GaAl5As4Sb2 [P1], neutral Ga-on-Sb antisite (next to 3 Al and 1 Ga), 24-atom cell, from the pure elements
functional: GGA-PBE
remark: doubtful: it includes the strain energy of another functional's geometry
formation energy E_f: 1.49 eV

Al2SiO5 [Pnnm, No. 58], neutral Al vacancy (6-fold site), relative to the pure elements, supercell of 32 atoms
functional: MACE-MPA-0 (machine-learned potential)
formation energy E_f: 11.94 eV

t-zirconium dioxide, neutral O vacancy, 24-atom supercell, O-rich conditions
functional: SevenNet-l3i5 (machine-learned potential)
formation energy E_f: 6.04 eV

Na6MnCl8 [Fm-3m, No. 225], neutral Cl vacancy (5-fold site), relative to the pure elements, supercell of 30 atoms
functional: GGA-PBE
remark: doubtful: it includes the strain energy of another functional's geometry
formation energy E_f: 4.31 eV

GST124 [R-3m, No. 166], neutral Sb vacancy, relative to the pure elements, supercell of 28 atoms
functional: PET-OMat-S (machine-learned potential)
formation energy E_f: 0.25 eV

GaAlN2 [Cm], neutral Al vacancy (site 3 of 3), 24-atom cell, from the pure elements
functional: LDA
remark: doubtful: it includes the strain energy of another functional's geometry
formation energy E_f: 10.06 eV

PtNiAl3 [Cm, No. 8], neutral Pt vacancy, referenced to the elemental phases, 30 atoms per supercell, biaxial ε∥ = -0.5% in (11-20)
functional: PET-MAD-S 1.6 (machine-learned potential)
formation energy E_f: 3.15 eV

cadmium gallate spinel, neutral H interstitial, relative to the pure elements, supercell of 28 atoms
functional: optB88-vdW
remark: doubtful: it includes the strain energy of another functional's geometry
formation energy E_f: 1.77 eV

Ta2W [P4/mmm, No. 123], neutral W vacancy, 24-atom supercell, W-rich conditions
functional: MACE-MPA-0 (machine-learned potential)
formation energy E_f: 2.95 eV

TaNb3Se8 [P2/m], neutral Se vacancy (site 2 of 4), 24-atom cell, from the pure elements
functional: WC
remark: doubtful: it includes the strain energy of another functional's geometry
formation energy E_f: 3.01 eV

ordered Sc0.5Ga0.5N [R-3m, No. 166], neutral N-on-Ga antisite defect, relative to the pure elements, supercell of 28 atoms
functional: PET-OMat-S (machine-learned potential)
formation energy E_f: 4.68 eV

ScIn3O6 [R3, No. 146], neutral Sc-on-In antisite defect (site 2 of 3), relative to the pure elements, supercell of 30 atoms
functional: PET-OMat-S (machine-learned potential)
formation energy E_f: -4.89 eV

MnP-type platinum silicide, neutral C interstitial, 32-atom supercell, Si-rich conditions
functional: GGA-PBEsol
formation energy E_f: 3.97 eV

ordered Ge0.5Si0.5C [P3m1, No. 156], neutral H interstitial, relative to the pure elements, supercell of 36 atoms
functional: r²SCAN
formation energy E_f: 3.27 eV

cubic perovskite rubidium magnesium hydride, neutral native Mg interstitial, relative to the pure elements, supercell of 40 atoms
functional: r²SCAN
remark: doubtful: it includes the strain energy of another functional's geometry
formation energy E_f: 5.24 eV

arsenic tritelluride, neutral Te-on-As antisite defect in a sheet, 30-atom supercell, Te-rich conditions
functional: r²SCAN
formation energy E_f: 0.84 eV